Relaxed structures from a DFT study of these cases:
- an O vacancy with added H and OH near the interface of SiO2 on Si(001) (model 3)
- an O vacancy near the interface of SiO2 on Si(001) (model 3)

They can include metastable forms and reference structures, such as a clean host or a free molecule. Learned potentials proposed many of the starting structures, and made any amorphous part.

A periodic cell (H8O69Si133), relaxed in r2SCAN:
210
Lattice="10.8886 0 0 0 10.8886 0 0.5359 0.1607 30.0152" pbc="T T T"
O 2.841 8.182 0.177
O 8.409 2.708 0.253
Si 4.379 4.138 0.705
Si 1.695 7.093 0.66
Si 9.189 9.09 0.731
Si 3.951 9.312 0.66
Si 1.305 1.262 0.8
Si 7.278 1.611 0.761
Si 7.496 7.356 0.752
Si 9.558 3.711 0.9
Si 2.824 5.418 1.93
Si 8.399 5.501 1.945
Si 5.616 8.19 1.937
Si 0.119 8.211 1.994
Si 2.856 10.895 2.022
Si 5.71 2.794 2.07
Si 8.312 10.844 2.057
Si 0.088 2.563 2.298
Si 4.263 1.389 3.338
Si 4.258 6.766 3.291
Si 1.511 4.08 3.387
Si 7.036 4.172 3.399
Si 9.742 6.785 3.387
Si 1.478 9.553 3.389
Si 6.871 9.559 3.395
Si 9.625 1.212 3.559
Si 2.894 2.728 4.72
Si 5.6 5.464 4.73
Si 2.88 8.143 4.663
Si 8.302 8.163 4.69
Si 5.563 0.033 4.762
Si 8.309 2.724 4.771
Si 0.175 5.432 4.767
Si 0.157 10.818 4.853
Si 1.522 1.367 6.1
Si 6.931 1.383 6.12
Si 4.246 4.09 6.086
Si 9.694 4.065 6.111
Si 1.542 6.806 6.086
Si 6.954 6.824 6.088
Si 4.2 9.518 6.069
Si 9.644 9.47 6.133
Si 8.312 5.435 7.431
Si 5.578 8.181 7.439
Si 2.856 10.877 7.444
Si 0.158 2.709 7.47
Si 5.58 2.736 7.464
Si 2.886 5.445 7.453
Si 0.147 8.127 7.453
Si 8.301 10.888 7.457
Si 4.21 1.367 8.787
Si 9.666 1.352 8.826
Si 1.523 4.072 8.807
Si 6.958 4.088 8.81
Si 4.236 6.814 8.819
Si 9.679 6.77 8.8
Si 1.486 9.518 8.799
Si 6.923 9.543 8.811
Si 8.296 8.143 10.116
Si 2.879 2.717 10.17
Si 8.301 2.724 10.181
Si 5.605 5.445 10.166
Si 11.035 5.41 10.153
Si 2.85 8.176 10.164
Si 5.555 10.923 10.151
Si 11.027 10.868 10.171
Si 1.519 1.346 11.513
Si 6.886 1.395 11.531
Si 4.253 4.082 11.527
Si 9.682 4.076 11.537
Si 1.505 6.765 11.5
Si 6.967 6.803 11.522
Si 9.631 9.49 11.482
Si 4.192 9.58 11.509
Si 10.965 8.079 12.81
Si 5.576 8.209 12.792
Si 8.222 10.843 12.791
Si 11.055 2.696 12.853
Si 2.905 5.442 12.869
Si 8.324 5.44 12.905
Si 2.852 10.913 12.934
Si 5.57 2.765 12.971
Si 9.593 1.311 14.068
Si 1.429 9.426 14.111
Si 1.56 4.049 14.203
Si 4.265 6.886 14.176
Si 6.884 9.521 14.215
Si 6.969 4.15 14.33
Si 9.665 6.784 14.303
Si 4.204 1.401 14.357
Si 10.884 10.74 15.369
Si 8.37 2.672 15.537
Si 2.812 8.17 15.506
Si 11.103 5.388 15.562
Si 5.744 5.752 15.608
Si 8.259 8.194 15.589
Si 5.579 10.884 15.642
Si 3.046 2.966 15.722
O 1.077 0.851 16.093
Si 10.126 3.64 16.754
Si 4.206 4.619 16.831
Si 7.252 1.12 16.901
Si 1.787 6.554 16.868
Si 4.001 9.628 16.872
Si 9.396 9.742 16.87
Si 0.83 2.004 17.204
O 2.347 2.596 17.217
Si 6.884 7.141 17.169
O 3.008 5.598 17.403
O 8.342 10.887 17.412
H 3.095 10.572 17.585
O 4.984 3.964 18.101
H 9.796 4.009 18.143
O 6.689 1.922 18.206
O 1.066 7.19 18.181
O 9.98 8.972 18.193
Si 5.381 8.545 18.369
O 11.174 1.258 18.529
O 7.569 4.383 18.674
Si 6.302 3.372 18.81
Si 7.955 5.958 18.934
O 9.534 6.404 18.86
Si 10.59 7.644 18.906
O 6.002 9.831 19.21
O 4.772 7.535 19.52
Si 10.918 1.252 20.12
O 5.891 3.171 20.347
O 10.989 8.084 20.41
O 9.331 1.219 20.505
O 7.544 6.204 20.48
O 4.67 0.847 20.679
O 0.706 2.593 20.688
Si 5.643 10.445 20.676
O 0.67 10.748 20.662
O 3.292 3.042 20.959
Si 4.566 7.707 21.127
Si 4.743 2.39 21.178
Si 10.892 9.421 21.317
O 7.02 10.943 21.342
O 1.579 4.976 21.483
O 3.052 7.264 21.481
O 4.882 9.262 21.494
Si 8.585 0.264 21.599
Si 1.82 3.355 21.572
O 9.313 9.708 21.559
Si 7.032 6.106 22.015
O 5.556 6.776 21.995
Si 2.347 6.102 22.361
O 6.949 4.593 22.615
O 5.22 2.536 22.722
O 0.759 9.189 22.709
H 7.939 6.88 22.864
O 8.767 0.922 23.057
O 1.629 2.766 23.061
O 3.497 5.278 23.153
O 1.399 6.78 23.477
Si 6.2 3.515 23.57
H 2.054 3.191 23.812
Si 0.751 8.182 23.96
O 7.238 2.587 24.388
O 10.117 7.868 24.397
Si 8.08 1.211 24.482
O 5.335 4.318 24.681
Si 3.933 5.11 24.691
O 7.135 10.837 24.901
O 1.559 8.879 25.159
O 2.746 4.2 25.34
O 4.076 6.553 25.388
O 9.276 1.413 25.553
O 5.5 8.807 25.709
Si 9.367 7.634 25.802
O 8.99 6.044 25.924
O 8.043 8.542 25.888
Si 6.874 9.639 25.964
H 3.048 10.725 25.955
O 0.703 2.687 26.108
Si 4.575 7.68 26.437
Si 2.278 9.572 26.432
Si 1.929 3.614 26.604
Si 10.13 2.213 26.654
O 10.408 8.072 26.947
O 9.336 3.571 27.054
O 3.294 8.45 27.055
Si 8.934 5.124 27.258
O 6.828 10.323 27.433
O 2.934 2.694 27.473
O 5.051 4.245 27.47
O 1.401 4.873 27.465
O 5.413 6.895 27.591
O 1.268 10.124 27.581
O 5.23 1.525 27.79
H 10.097 8.398 27.802
O 10.361 1.184 27.893
O 7.45 5.188 27.855
Si 4.411 2.884 28.091
Si 5.903 5.459 28.149
O 9.948 5.813 28.33
Si 6.067 0.339 28.523
Si 11.101 10.805 28.59
Si 0.581 5.439 28.733
O 10.028 9.68 29.142
H 7.714 7.283 29.338
O 1.425 6.663 29.363
O 5.074 10.258 29.36
O 7.169 1.047 29.465
O 4.356 3.146 29.687
H 2.368 2.35 29.826
O 11.252 4.251 29.808
O 5.682 5.403 29.76
O 0.906 0.363 29.973

A periodic cell (H8O69Si133), relaxed in r2SCAN:
210
Lattice="10.8886 0 0 0 10.8886 0 0.5359 0.1607 30.0152" pbc="T T T"
O 2.842 8.19 0.188
O 8.391 2.713 0.259
Si 4.378 4.154 0.706
Si 1.695 7.104 0.672
Si 9.163 9.101 0.728
Si 3.949 9.32 0.675
Si 1.306 1.247 0.769
Si 7.267 1.616 0.781
Si 7.483 7.363 0.759
Si 9.538 3.72 0.898
Si 2.821 5.425 1.936
Si 2.849 0.017 2.027
Si 8.386 5.509 1.951
Si 0.104 8.223 1.987
Si 5.609 8.194 1.95
Si 5.699 2.806 2.078
Si 8.299 10.847 2.076
Si 0.077 2.549 2.271
Si 4.255 1.397 3.345
Si 4.25 6.771 3.301
Si 1.499 4.07 3.374
Si 7.027 4.18 3.407
Si 9.736 6.793 3.386
Si 1.466 9.56 3.387
Si 6.86 9.563 3.409
Si 9.618 1.221 3.562
Si 2.883 2.733 4.723
Si 5.593 5.471 4.739
Si 2.869 8.15 4.665
Si 8.296 8.167 4.696
Si 5.552 0.039 4.77
Si 8.302 2.731 4.775
Si 0.169 5.43 4.758
Si 0.15 10.826 4.854
Si 1.514 1.372 6.104
Si 6.925 1.388 6.123
Si 4.237 4.094 6.089
Si 9.688 4.072 6.112
Si 1.534 6.806 6.083
Si 6.948 6.83 6.095
Si 4.189 9.524 6.073
Si 9.639 9.476 6.136
Si 8.306 5.44 7.436
Si 5.57 8.188 7.442
Si 2.848 10.882 7.449
Si 0.151 2.714 7.472
Si 5.574 2.741 7.467
Si 2.878 5.451 7.455
Si 0.141 8.13 7.452
Si 8.295 10.893 7.46
Si 4.204 1.371 8.79
Si 9.66 1.358 8.829
Si 1.516 4.078 8.809
Si 6.952 4.092 8.813
Si 4.229 6.82 8.822
Si 9.674 6.775 8.803
Si 1.479 9.52 8.801
Si 6.916 9.549 8.813
Si 8.291 8.148 10.117
Si 2.875 2.723 10.171
Si 8.296 2.729 10.186
Si 11.03 5.415 10.156
Si 5.6 5.452 10.168
Si 2.844 8.18 10.169
Si 5.549 10.928 10.154
Si 11.022 10.873 10.173
Si 1.515 1.351 11.513
Si 6.88 1.399 11.534
Si 4.247 4.089 11.527
Si 9.678 4.081 11.541
Si 1.5 6.769 11.505
Si 6.964 6.808 11.523
Si 9.626 9.494 11.482
Si 4.189 9.584 11.513
Si 10.958 8.083 12.813
Si 5.575 8.213 12.796
Si 8.218 10.846 12.791
Si 11.055 2.702 12.856
Si 2.901 5.447 12.874
Si 8.32 5.446 12.908
Si 2.847 10.919 12.936
Si 5.565 2.774 12.969
Si 9.592 1.312 14.065
Si 1.424 9.43 14.11
Si 1.558 4.053 14.212
Si 4.266 6.889 14.18
Si 6.885 9.523 14.217
Si 6.966 4.154 14.331
Si 9.66 6.789 14.31
Si 4.2 1.412 14.354
Si 10.879 10.742 15.37
Si 8.372 2.676 15.53
Si 2.812 8.177 15.502
Si 11.099 5.395 15.57
Si 5.742 5.752 15.616
Si 8.254 8.197 15.602
Si 5.582 10.899 15.63
Si 3.043 2.969 15.732
O 1.072 0.86 16.085
Si 10.121 3.644 16.759
Si 4.203 4.623 16.842
Si 7.253 1.13 16.895
Si 1.788 6.565 16.869
Si 3.999 9.652 16.85
Si 9.393 9.748 16.879
Si 0.823 2.004 17.205
O 2.341 2.595 17.226
Si 6.877 7.142 17.183
O 3.002 5.603 17.405
O 8.337 10.895 17.414
H 3.094 10.591 17.57
O 4.978 3.981 18.12
H 9.772 4.003 18.145
O 6.689 1.939 18.194
O 1.072 7.212 18.18
O 9.978 8.985 18.209
Si 5.356 8.553 18.347
O 11.164 1.241 18.521
O 7.556 4.399 18.72
Si 6.295 3.376 18.822
O 9.542 6.405 18.836
Si 10.591 7.649 18.904
Si 7.962 5.971 18.959
O 5.993 9.806 19.223
O 4.674 7.545 19.456
Si 10.913 1.215 20.112
O 5.883 3.133 20.352
O 10.98 8.063 20.421
O 9.329 1.159 20.503
O 7.623 6.245 20.52
O 0.69 10.719 20.648
O 4.692 0.796 20.743
O 0.698 2.549 20.697
Si 5.652 10.385 20.708
O 3.29 2.976 20.975
Si 4.5 7.659 21.069
Si 4.753 2.352 21.202
Si 10.924 9.403 21.328
O 1.579 4.925 21.443
O 7.038 10.857 21.37
O 2.981 7.253 21.455
O 4.886 9.183 21.497
Si 8.595 0.228 21.625
Si 1.818 3.308 21.57
O 9.357 9.688 21.632
O 5.445 6.618 21.847
Si 6.971 6.122 21.999
Si 2.313 6.065 22.327
O 6.982 4.602 22.587
O 5.239 2.546 22.737
O 0.816 9.166 22.713
O 7.675 7.142 23.026
O 8.761 0.94 23.059
O 1.618 2.753 23.072
O 3.466 5.278 23.145
H 8.624 7.287 23.076
O 1.319 6.707 23.428
Si 6.224 3.544 23.559
H 2.06 3.182 23.811
Si 0.733 8.124 23.93
O 10.068 7.864 24.331
O 7.256 2.623 24.395
Si 8.09 1.243 24.489
O 5.354 4.367 24.652
Si 3.94 5.134 24.673
O 7.15 10.872 24.923
O 1.509 8.72 25.2
O 2.773 4.216 25.344
O 4.078 6.584 25.36
O 9.294 1.453 25.548
O 5.555 8.803 25.703
Si 9.384 7.637 25.794
O 8.972 6.054 25.904
O 8.126 8.62 25.947
H 2.905 10.707 25.892
Si 6.907 9.664 25.98
O 0.723 2.713 26.102
Si 4.608 7.69 26.418
Si 2.232 9.514 26.415
Si 1.954 3.629 26.604
Si 10.156 2.234 26.657
H 10.357 7.974 26.826
O 3.331 8.477 27.036
O 9.374 3.598 27.077
Si 8.955 5.151 27.253
O 6.825 10.335 27.449
O 2.954 2.702 27.467
O 5.094 4.237 27.465
O 1.436 4.886 27.473
O 1.148 9.976 27.532
O 5.428 6.887 27.571
O 5.231 1.525 27.799
O 10.399 1.183 27.873
O 7.484 5.206 27.882
Si 4.428 2.891 28.092
Si 5.927 5.462 28.15
O 10.001 5.904 28.254
Si 6.063 0.342 28.541
Si 11.073 10.763 28.57
Si 0.596 5.46 28.726
O 9.962 9.73 29.165
H 7.696 7.291 29.347
O 1.45 6.669 29.364
O 5.069 10.261 29.372
O 7.158 1.052 29.485
O 4.356 3.164 29.685
H 2.365 2.374 29.829
O 11.203 4.274 29.782
O 5.684 5.415 29.757
O 0.993 0.318 29.893

A periodic cell (H8O69Si133), relaxed in r2SCAN:
210
Lattice="10.8886 0 0 0 10.8886 0 0.5359 0.1607 30.0152" pbc="T T T"
O 2.835 8.189 0.187
O 8.384 2.71 0.257
Si 4.379 4.147 0.7
Si 1.691 7.1 0.669
Si 9.158 9.099 0.727
Si 3.942 9.32 0.672
Si 1.299 1.25 0.768
Si 7.262 1.611 0.779
Si 7.476 7.361 0.755
Si 9.53 3.718 0.896
Si 2.817 5.42 1.929
Si 8.378 5.506 1.948
Si 5.602 8.191 1.946
Si 2.841 0.015 2.024
Si 0.098 8.219 1.983
Si 5.693 2.8 2.076
Si 8.294 10.843 2.075
Si 0.068 2.547 2.27
Si 4.247 1.393 3.342
Si 4.242 6.768 3.296
Si 1.493 4.068 3.369
Si 7.019 4.177 3.403
Si 9.728 6.79 3.383
Si 1.458 9.557 3.383
Si 6.852 9.56 3.406
Si 9.61 1.218 3.561
Si 2.874 2.731 4.718
Si 5.583 5.467 4.735
Si 2.86 8.146 4.661
Si 8.287 8.163 4.692
Si 5.543 0.035 4.767
Si 8.293 2.728 4.772
Si 0.161 5.427 4.754
Si 0.141 10.822 4.851
Si 1.505 1.369 6.1
Si 6.915 1.385 6.119
Si 4.227 4.092 6.085
Si 9.68 4.069 6.108
Si 1.524 6.804 6.078
Si 6.938 6.827 6.09
Si 4.179 9.52 6.069
Si 9.629 9.473 6.132
Si 8.296 5.437 7.431
Si 11.019 8.127 7.448
Si 5.559 8.184 7.437
Si 2.837 10.879 7.445
Si 0.14 2.711 7.468
Si 5.562 2.738 7.463
Si 2.867 5.448 7.45
Si 8.284 10.89 7.456
Si 4.192 1.368 8.786
Si 9.649 1.355 8.825
Si 1.505 4.074 8.805
Si 6.94 4.09 8.807
Si 4.218 6.817 8.817
Si 9.662 6.772 8.798
Si 1.468 9.517 8.796
Si 6.905 9.545 8.809
Si 8.278 8.145 10.113
Si 5.537 10.924 10.149
Si 2.861 2.719 10.166
Si 8.283 2.726 10.18
Si 5.587 5.448 10.163
Si 11.017 5.411 10.151
Si 2.831 8.177 10.163
Si 11.009 10.869 10.168
Si 1.501 1.347 11.509
Si 6.867 1.396 11.528
Si 4.234 4.085 11.522
Si 9.664 4.077 11.536
Si 1.486 6.766 11.498
Si 6.949 6.805 11.518
Si 9.613 9.492 11.478
Si 4.174 9.582 11.507
Si 10.944 8.079 12.808
Si 5.559 8.21 12.789
Si 8.205 10.845 12.787
Si 11.038 2.697 12.851
Si 2.885 5.442 12.866
Si 8.306 5.442 12.902
Si 2.832 10.915 12.931
Si 5.551 2.768 12.964
Si 9.576 1.309 14.065
Si 1.409 9.427 14.106
Si 1.541 4.05 14.204
Si 4.247 6.886 14.171
Si 6.869 9.522 14.209
Si 6.951 4.149 14.324
Si 9.646 6.785 14.302
Si 4.184 1.406 14.35
Si 10.863 10.737 15.369
Si 8.354 2.673 15.53
Si 2.795 8.173 15.498
Si 11.083 5.39 15.563
Si 5.721 5.747 15.601
Si 8.238 8.195 15.589
Si 5.565 10.893 15.628
Si 3.025 2.964 15.725
O 1.055 0.848 16.095
Si 10.105 3.64 16.753
Si 4.185 4.619 16.831
Si 7.234 1.123 16.894
Si 1.77 6.559 16.863
Si 3.983 9.644 16.85
Si 9.374 9.741 16.873
Si 0.807 2.002 17.205
O 2.325 2.592 17.221
Si 6.856 7.138 17.16
O 2.986 5.599 17.399
O 8.32 10.889 17.41
H 3.079 10.584 17.57
O 4.961 3.971 18.106
H 9.764 4.002 18.141
O 6.67 1.928 18.197
O 1.052 7.204 18.175
O 9.957 8.977 18.204
Si 5.343 8.543 18.344
O 11.149 1.252 18.53
O 7.542 4.389 18.695
Si 6.278 3.371 18.811
O 9.518 6.398 18.826
Si 7.936 5.965 18.924
Si 10.569 7.639 18.897
O 5.982 9.799 19.218
O 4.674 7.533 19.46
Si 10.895 1.205 20.118
O 5.866 3.151 20.345
O 10.953 8.048 20.416
O 9.31 1.129 20.506
O 7.556 6.252 20.471
O 0.663 10.7 20.637
O 4.697 0.808 20.728
O 0.675 2.53 20.727
Si 5.634 10.383 20.699
O 3.271 2.972 20.971
Si 4.487 7.659 21.072
Si 4.74 2.362 21.196
Si 10.917 9.382 21.33
O 2.974 7.229 21.446
O 7.027 10.813 21.381
O 1.558 4.911 21.479
O 4.844 9.195 21.484
Si 8.581 0.205 21.635
Si 1.804 3.294 21.589
O 9.344 9.656 21.662
O 5.459 6.665 21.879
Si 6.976 6.119 21.979
Si 2.307 6.057 22.345
O 6.954 4.615 22.593
O 5.227 2.55 22.731
H 8.345 7.777 22.655
O 0.841 9.158 22.694
O 7.857 7.018 22.987
O 8.746 0.924 23.062
O 1.63 2.725 23.088
O 3.474 5.273 23.147
O 1.341 6.719 23.457
Si 6.21 3.546 23.56
H 2.062 3.165 23.827
Si 0.765 8.149 23.943
O 7.248 2.622 24.383
O 10.113 7.941 24.368
Si 8.076 1.24 24.492
O 5.345 4.358 24.665
Si 3.934 5.13 24.68
O 7.13 10.874 24.926
O 1.579 8.772 25.177
O 2.762 4.211 25.341
O 4.069 6.578 25.372
O 9.283 1.452 25.546
O 5.53 8.807 25.707
Si 9.382 7.648 25.783
O 8.993 6.058 25.889
O 8.094 8.602 25.911
Si 6.891 9.658 25.979
H 2.956 10.731 25.969
O 0.721 2.702 26.101
Si 4.598 7.686 26.43
Si 2.256 9.531 26.436
Si 1.95 3.62 26.604
Si 10.149 2.232 26.653
H 10.307 7.992 26.86
O 9.374 3.6 27.067
O 3.327 8.468 27.065
Si 8.961 5.157 27.237
O 2.956 2.695 27.462
O 5.095 4.234 27.463
O 1.433 4.875 27.476
O 1.141 9.977 27.529
O 6.824 10.322 27.452
O 5.428 6.884 27.575
O 5.235 1.521 27.791
O 10.386 1.181 27.87
O 7.487 5.211 27.862
Si 4.43 2.886 28.086
Si 5.932 5.458 28.145
O 9.999 5.899 28.253
Si 6.061 0.337 28.538
Si 11.066 10.764 28.567
Si 0.592 5.455 28.725
O 9.957 9.731 29.165
H 7.691 7.289 29.343
O 1.448 6.664 29.361
O 5.061 10.261 29.369
O 7.155 1.046 29.484
O 4.358 3.156 29.679
H 2.363 2.382 29.834
O 11.199 4.272 29.784
O 5.695 5.402 29.754
O 0.988 0.324 29.888

A periodic cell (H8O69Si133), relaxed in HSE06:
210
Lattice="10.8886 0 0 0 10.8886 0 0.5359 0.1607 30.0152" pbc="T T T"
O 2.852 8.191 0.226
O 8.385 2.722 0.3
Si 4.398 4.158 0.714
Si 1.709 7.103 0.701
Si 3.956 9.322 0.706
Si 1.313 1.257 0.784
Si 7.273 1.615 0.815
Si 7.498 7.375 0.797
Si 9.182 9.113 0.756
Si 9.532 3.728 0.931
Si 2.844 0.017 2.048
Si 2.842 5.428 1.955
Si 8.386 5.515 1.985
Si 0.113 8.222 2.011
Si 5.617 8.2 1.978
Si 5.698 2.804 2.1
Si 8.311 10.851 2.104
Si 0.08 2.553 2.288
Si 4.258 6.776 3.322
Si 4.252 1.397 3.362
Si 1.509 4.073 3.384
Si 7.024 4.182 3.426
Si 9.741 6.797 3.408
Si 1.469 9.561 3.409
Si 6.867 9.569 3.429
Si 9.626 1.226 3.583
Si 2.883 2.735 4.735
Si 2.872 8.151 4.679
Si 8.298 8.169 4.709
Si 5.553 0.043 4.782
Si 8.303 2.735 4.787
Si 0.176 5.431 4.768
Si 5.593 5.473 4.756
Si 0.152 10.827 4.871
Si 1.515 1.375 6.114
Si 6.924 1.392 6.13
Si 4.235 4.097 6.098
Si 9.691 4.075 6.117
Si 1.535 6.808 6.09
Si 6.949 6.832 6.104
Si 4.19 9.526 6.081
Si 9.637 9.479 6.146
Si 8.307 5.441 7.437
Si 5.569 8.19 7.445
Si 0.148 2.716 7.475
Si 5.572 2.743 7.469
Si 2.876 5.452 7.459
Si 0.139 8.13 7.453
Si 2.848 10.883 7.452
Si 8.291 10.895 7.462
Si 4.202 1.373 8.788
Si 9.656 1.36 8.827
Si 1.512 4.08 8.808
Si 6.949 4.094 8.808
Si 4.225 6.823 8.82
Si 9.671 6.777 8.8
Si 1.475 9.521 8.797
Si 6.913 9.551 8.812
Si 11.024 5.417 10.149
Si 8.286 8.149 10.109
Si 5.544 10.929 10.148
Si 2.869 2.723 10.162
Si 8.288 2.729 10.178
Si 5.595 5.452 10.158
Si 2.836 8.181 10.161
Si 11.016 10.873 10.163
Si 1.508 1.35 11.498
Si 6.874 1.4 11.526
Si 4.241 4.089 11.512
Si 9.669 4.083 11.526
Si 1.491 6.771 11.495
Si 6.955 6.81 11.509
Si 9.62 9.496 11.47
Si 4.178 9.587 11.499
Si 11.043 2.701 12.832
Si 10.949 8.087 12.8
Si 5.562 8.213 12.773
Si 8.213 10.845 12.776
Si 2.892 5.445 12.854
Si 8.308 5.446 12.887
Si 2.837 10.919 12.919
Si 5.553 2.773 12.953
Si 9.587 1.315 14.046
Si 1.415 9.437 14.097
Si 1.543 4.051 14.181
Si 4.251 6.89 14.154
Si 6.87 9.522 14.19
Si 4.185 1.409 14.334
Si 6.951 4.155 14.305
Si 9.644 6.789 14.284
Si 10.86 10.74 15.356
Si 8.356 2.676 15.497
Si 11.087 5.393 15.53
Si 2.801 8.176 15.48
Si 5.721 5.748 15.583
Si 8.223 8.185 15.571
Si 5.568 10.894 15.602
Si 3.016 2.964 15.704
O 1.035 0.827 16.127
Si 10.104 3.647 16.715
Si 4.179 4.618 16.804
Si 1.769 6.559 16.835
Si 3.994 9.647 16.829
Si 9.36 9.735 16.839
Si 7.237 1.128 16.86
Si 0.798 2.011 17.202
O 2.315 2.596 17.193
Si 6.849 7.133 17.15
O 2.982 5.598 17.367
O 8.318 10.891 17.372
H 3.089 10.588 17.541
O 4.962 3.973 18.073
H 9.747 4.028 18.093
O 1.041 7.199 18.14
O 6.669 1.937 18.155
O 9.953 8.97 18.161
Si 5.339 8.545 18.334
O 11.144 1.316 18.553
O 7.534 4.387 18.681
Si 6.27 3.369 18.784
O 9.512 6.403 18.808
Si 7.937 5.958 18.912
Si 10.565 7.642 18.866
O 5.977 9.793 19.212
O 4.658 7.543 19.445
Si 10.892 1.225 20.136
O 5.846 3.136 20.311
O 10.956 8.065 20.377
O 9.309 1.14 20.527
O 7.567 6.237 20.459
O 0.657 10.709 20.624
O 4.697 0.796 20.727
Si 5.635 10.373 20.693
O 0.668 2.532 20.778
O 3.266 2.955 20.984
Si 4.488 7.655 21.057
Si 4.739 2.35 21.184
Si 10.915 9.386 21.305
O 2.981 7.22 21.443
O 7.029 10.804 21.369
O 1.57 4.905 21.511
O 4.849 9.186 21.477
Si 8.579 0.197 21.635
Si 1.811 3.289 21.621
O 9.342 9.652 21.637
O 5.467 6.658 21.846
Si 6.98 6.11 21.961
Si 2.318 6.063 22.359
O 6.951 4.612 22.582
H 8.341 7.768 22.631
O 5.244 2.543 22.709
O 0.829 9.156 22.672
O 7.857 7.011 22.966
O 8.741 0.885 23.075
O 1.657 2.725 23.121
O 3.484 5.292 23.166
Si 6.215 3.537 23.546
O 1.354 6.739 23.461
H 2.072 3.179 23.857
Si 0.767 8.166 23.935
O 7.259 2.617 24.362
O 10.123 7.947 24.373
Si 8.09 1.242 24.5
O 5.346 4.332 24.657
Si 3.953 5.132 24.691
O 7.148 10.891 24.978
O 1.579 8.809 25.159
O 2.773 4.235 25.364
O 4.122 6.574 25.379
O 9.308 1.485 25.531
O 5.555 8.813 25.746
Si 9.4 7.658 25.791
O 9.011 6.069 25.896
O 8.117 8.616 25.93
Si 6.913 9.666 26.017
H 2.971 10.738 25.984
O 0.745 2.717 26.134
Si 4.616 7.685 26.445
Si 2.262 9.536 26.433
Si 1.979 3.628 26.63
Si 10.166 2.244 26.657
H 10.328 7.998 26.865
O 3.325 8.457 27.046
O 9.388 3.61 27.074
Si 8.986 5.169 27.242
O 3 2.7 27.463
O 5.151 4.225 27.481
O 1.475 4.865 27.528
O 1.149 9.976 27.532
O 6.842 10.319 27.493
O 5.427 6.881 27.601
O 5.261 1.52 27.834
O 10.39 1.173 27.858
O 7.519 5.245 27.877
Si 4.464 2.892 28.105
Si 5.961 5.463 28.163
O 10.038 5.907 28.244
Si 6.082 0.334 28.577
Si 11.082 10.771 28.57
Si 0.614 5.457 28.753
O 9.986 9.742 29.197
O 1.465 6.66 29.4
H 7.714 7.295 29.388
O 5.082 10.263 29.41
O 7.171 1.041 29.526
O 4.365 3.182 29.691
O 11.191 4.289 29.817
O 5.727 5.402 29.771
O 1.013 0.354 29.874
H 2.405 2.396 29.876
